First-principles data

GeSi2O6 (C2), -1% biaxial strain in the (001) plane / PBEsol / longest distance from Ge to its first shell of neighbours 1.743 Å / strain normal to the (001) plane 0.348 %
SrAsFeSnO₆ (R3) / PBE / density 5.276 g/cm³ / mean distance to the nearest neighbour 1.997 Å / lattice constant a 5.709 Å / lattice constant c 14.49 Å / mean distance from the Sn site to its 3 nearest neighbours 2.011 Å
B2 MgAu (Pm-3m) / PBEsol / density of states within about 0.2 eV of the Fermi level 0.271 states/eV per atom / mean Fermi velocity 13.05 10⁵ m/s / Drude plasma energy (mean over directions) 8.836 eV / resistivity times mean free path, ρλ (mean over directions) 8.734 10⁻¹⁶ Ω m²
RuO₄ (C2/c), +1.6% uniaxial deformation along [001], cell otherwise fixed / r2SCAN+D3(BJ) / mean electron effective mass 2.44 m_e
HfWO₅ (I4mm), under 12 GPa / LDA / computed smallest direct gap 1.770 eV
La₂YLuO₆ (P3m1) / PBE / lattice constant a 3.794 Å / lattice constant c 11.94 Å / density 7.115 g/cm³ / mean distance to the nearest neighbour 2.337 Å
NiCO3 (R-3c) / PBE0 (remark: not the ground state) / net magnetic moment 0.40 μB/atom
Sc₂GaN₃ (Immm) / PBEsol / computed band gap 0.81 eV